When ScGaN2 [C2/m] (+3% (001) biaxial strain, out-of-plane dimension fixed) is calculated with PBE, the total energy per atom referenced to zero strain is 25.09 meV per atom and the average in-plane stress (tensile positive) is 12.10 GPa.
We ran PET-OMAD-S (machine-learned potential) on AuAg2Sn3 [Fmm2] (-2% uniaxial strain along [100]) and found that its total energy per atom referenced to zero strain is 1.395 meV per atom and its uniaxial stress σ (positive in tension) is -1.054 GPa.
We ran CHGNet 0.3.0 (machine-learned potential) on MnCr2S4 [C2/m] (uniaxially strained by +1.2% along [010]) and found that its total energy per atom referenced to zero strain is 0.447 meV per atom and its uniaxial stress σ (positive in tension) is 0.722 GPa.
When HfWCSi [R3m] ((0001) plane strained biaxially by +1.6%) is calculated with PET-MAD-S 1.6 (machine-learned potential), the total energy per atom referenced to zero strain is 6.719 meV per atom and the average in-plane stress (tensile positive) is 4.731 GPa.
When Ti4CrC5 [R-3m] (-1.5% biaxial strain in the (0001) plane, other dimensions held) is calculated with MACE-MPA-0 (machine-learned potential), the total energy per atom referenced to zero strain is 9.486 meV per atom and the average in-plane stress (tensile positive) is -10.82 GPa.
We ran PBE on NaAgSe [P4/nmm] (-1.5% biaxial strain in the (001) plane) and found that its total energy per atom referenced to zero strain is 1.831 meV per atom and its average in-plane stress (tensile positive) is -0.883 GPa.
When WSnS4 [P-6m2] (+2.4% (0001) biaxial strain, out-of-plane dimension fixed) is calculated with PBE+D3(BJ), the total energy per atom referenced to zero strain is 16.43 meV per atom and the average in-plane stress (tensile positive) is 5.452 GPa.
We ran GFN1-xTB (tight binding) on In2GaAlN4 [Cm] (+1.5% strain along [100], no Poisson relaxation) and found that its total energy per atom referenced to zero strain is 1.559 meV per atom and its uniaxial stress σ (positive in tension) is 2.163 GPa.